First-principles data

At the MS-B86bl level, lithium cadmium arsenide (LiCdAs) [P6$_{3}$mc] shows a V/N of 20.8 A^3/atom.
At the r2SCAN meta-GGA level, rubidium cesium zinc arsenide (RbCsZn$_{2}$As$_{2}$) [P$\bar{3}$m1] shows a calculated smallest direct gap of 0.734 eV.
At the DFT (PBEsol) level, K$_{2}$MgH$_{3}$F [Immm] (ε$_{biax}$ = -1% in the (001) plane) shows a min. optical phonon freq. at Γ (imag. as negative) of 111.2 cm-1, an ε$_{∞}$ (isotropic average) of 2.874 and a polarization-averaged long-wavelength refractive index of 1.695.
At the HSE06 hybrid DFT level, tetragonal SiS2 [I-42d] shows a calculated bandgap of 4.22 eV.
According to r2SCAN meta-GGA, Cs2NiF6 [Fm-3m] has a V/N of 19.4 A^3/atom.
According to r2SCAN meta-GGA, CuAl$_{2}$SeTe$_{3}$ [P1] has a formation energy from the elements of -0.47 eV atom⁻¹.
According to r2SCAN meta-GGA, MgZn$_{4}$S$_{3}$Se$_{2}$ [R3m] has a static k value of 8.4.
According to DFT (PBEsol), gadolinium iron silicide (GdFe$_{2}$Si$_{2}$) [I4/mmm] has a V/N of 14.6 A^3/atom.